Computed values

crystal; space group; system; theory; result
In2Ti2O7; C2/m; -; G0W0 with spin-orbit coupling; theoretical band-gap energy 5.22 eV
Lu6In5SbO18; P1; -; r²SCANh; net magnetic moment μ 0.00 Bohr magnetons per atom
CaCuSb; P63/mmc; -; r2SCAN; "density 5.35 g/cm3; energy above the convex hull of competing phases -63 meV per atom; cohesive energy Ec 3.63 eV atom⁻¹"
Sr3SnV12O32; Cm; -; r²SCAN+U; "density 3.67 g/cm3; energy above the convex hull of competing phases 50 meV per atom"
MgCoGe2; Cmcm; -; r2SCAN; bulk modulus B 105 GPa
Al2SiS; I-42d; (110) surface plane; the study of adsorption in HSE06 (starting from r²SCAN's structures); E_ads of CO (HSE06) -0.48 eV
Cd3GaO4; Pmn21; (010) surface plane; r2SCAN; surface energy per unit area 0.63 J m-2
Zn4Te3Se; P-43m; -; HSE06+D3; E_f -0.59 eV atom⁻¹